Computed values

Crystal & Space group & Method & Atomic volume [Å³ per atom] \\
\hline
Ho2V2C3 & C2/m & r²SCAN & 14 \\